{"compound": "Ca2Pd2Si", "space_group": "#15", "method": "DFT (r2SCAN)", "average Bader charge of Ca [e]": 1.37, "average Bader charge of Pd [e]": -1.23, "average Bader charge of Si [e]": -0.27}
{"compound": "CaNi6Cu6", "space_group": "Immm", "method": "DFT (r2SCAN)", "average Bader charge of Ca [e]": 1.38, "average Bader charge of Ni [e]": -0.22, "average Bader charge of Cu [e]": -0.01}
{"compound": "Ni8Pd6Cu", "space_group": "#2", "method": "DFT (r2SCAN)", "average Bader charge of Ni [e]": 0.18, "average Bader charge of Pd [e]": -0.26, "average Bader charge of Cu [e]": 0.16}
{"compound": "Sr3CaPd", "space_group": "#8", "method": "DFT (r2SCAN)", "average Bader charge of Sr [e]": 0.67, "average Bader charge of Ca [e]": 0.49, "average Bader charge of Pd [e]": -2.51}
{"compound": "Ba2SrMg2In2", "space_group": "#166", "method": "DFT (r2SCAN)", "average Bader charge of Ba [e]": 0.94, "average Bader charge of Sr [e]": 1.26, "average Bader charge of Mg [e]": 0.99, "average Bader charge of In [e]": -2.57}
{"compound": "La2GeO4(CO3)", "space_group": "#2", "method": "DFT (r2SCAN)", "average Bader charge of La [e]": 2.27, "average Bader charge of Ge [e]": 2.42, "average Bader charge of C [e]": 2.38, "average Bader charge of O [e]": -1.33}
{"compound": "Ca3Si2As4", "space_group": "#14", "method": "DFT (r2SCAN)", "average Bader charge of Ca [e]": 1.45, "average Bader charge of Si [e]": 0.93, "average Bader charge of As [e]": -1.55}
{"compound": "SrYSi2", "space_group": "#38", "method": "DFT (r2SCAN)", "average Bader charge of Sr [e]": 1.24, "average Bader charge of Y [e]": 1.49, "average Bader charge of Si [e]": -1.37}
{"compound": "ordered In0.5Ga0.5Sn3", "space_group": "#123", "method": "DFT (r2SCAN)", "average Bader charge of In [e]": 0.15, "average Bader charge of Ga [e]": -0.03, "average Bader charge of Sn [e]": -0.02}
{"compound": "C9H11AlO2Se", "space_group": "P-1", "method": "r²SCAN+rVV10", "average Bader charge of Al [e]": 2.46, "average Bader charge of H [e]": 0.03, "average Bader charge of C [e]": -0.04, "average Bader charge of O [e]": -1.39, "average Bader charge of Se [e]": 0.36}
{"compound": "La2Ni3Ga", "space_group": "#69", "method": "DFT (r2SCAN)", "average Bader charge of La [e]": 1.41, "average Bader charge of Ni [e]": -0.78, "average Bader charge of Ga [e]": -0.48}
{"compound": "Ni12Ga3As", "space_group": "#123", "method": "DFT (r2SCAN)", "average Bader charge of Ni [e]": -0.10, "average Bader charge of Ga [e]": 0.46, "average Bader charge of As [e]": -0.15}
{"compound": "NaAcF4", "space_group": "#123", "method": "DFT (r2SCAN)", "average Bader charge of Na [e]": 0.92, "average Bader charge of Ac [e]": 2.47, "average Bader charge of F [e]": -0.85}
{"compound": "SrPd3Zn9", "space_group": "#12", "method": "DFT (r2SCAN)", "average Bader charge of Sr [e]": 1.37, "average Bader charge of Pd [e]": -0.72, "average Bader charge of Zn [e]": 0.09}
{"compound": "TiAg2", "space_group": "#191", "method": "DFT (r2SCAN)", "average Bader charge of Ti [e]": 1.11, "average Bader charge of Ag [e]": -0.56}
{"compound": "Sc5Nb2C5", "space_group": "#12", "method": "DFT (r2SCAN)", "average Bader charge of Sc [e]": 1.57, "average Bader charge of Nb [e]": 1.34, "average Bader charge of C [e]": -2.11}